DFT results

With RPBE//rev-vdW-DF2, we obtain for HCOOH(ad) → HCOO(ad) + H(ad) on EtCp/Ru(10-15) (EtCp precoverage 1.8 × 10¹⁴ cm⁻²) (surface cell area 1.69 nm²) (remark: any barrier to entering the layer is left out) an E_TS relative to the gas-phase reactant of 0.01 eV.